First-principles data

ilmenite magnesium metatitanate
functional: LAK
stiffness matrix element C33: 287 GPa
stiffness matrix element C44: 85.6 GPa
stiffness matrix element C66: 102 GPa

NiSO4·H2O in C2/c
functional: r²SCAN0
stiffness matrix element C33: 101 GPa
stiffness matrix element C44: 36.6 GPa
stiffness matrix element C66: 29.8 GPa

Cu (copper) in Fm-3m
functional: OFR2
stiffness matrix element C33: 206 GPa
stiffness matrix element C44: 92.5 GPa
stiffness matrix element C66: 92.5 GPa
observed: C44 75.4 GPa (fcc), C66 75.2 GPa (single crystal)

strontianite (SrCO3) in Pnma
functional: HSEsol
stiffness matrix element C33: 113 GPa
stiffness matrix element C44: 39.6 GPa
stiffness matrix element C66: 28.0 GPa